Computed values

Ta2Te3 in C2/m by vdW-DF3-opt2 → heat of formation -0.34 eV/atom
TiAsTe in Immm by r2SCAN+D4 → compression modulus 91 GPa
nitrosyl bromide (NOBr) in P21/c by DFT (r2SCAN) → first peak position above the first inflection point 0.4 eV
perovskite samarium scandate by PBE0 → high-frequency dielectric constant 4.17, min. optical phonon freq. (Γ point) 88 cm^-1, maximum zone-center phonon frequency with LO-TO splitting 684 cm^-1, zero-frequency birefringence 0.55, wavenumber of the lowest infrared-active vibration 103 cm^-1